Computed values

| Compound | Space group | System | Method | Computed band gap [eV] |
|---|---|---|---|---|
| monoclinic Ag1 Cu4 In1 | C2/m | fixed Au4AgIn cell | HISS+SOC | 0.00 |
| trigonal Mg1 Pb3 Se6 Sn2 | P3m1 | - | N12 | 0.00 |
| RbCsSc2Te4 | P-6m2 | - | GW (G0W0 from PBEsol) | 2.02 |
| tetragonal Al2 Si1 | P4/nmm | - | HSE | 0.00 |
| trigonal Ga1 Pt2 Zn2 | P-3m1 | - | HSE | 0.00 |
| Mg2GeZn2O5 | R3m | on the lattice of Mg2CdZn2O5 | HSEsol+SOC | 1.26 |
| rhombohedral Cs1 O3 Rb1 Sn2 | R-3m | -2.4% equibiaxial strain in (10-10) | r2SCAN+D3(BJ) | 1.21 |
| tetragonal Al1 V5 | P4/mmm | - | PBEsol+DMFT | 0.00 |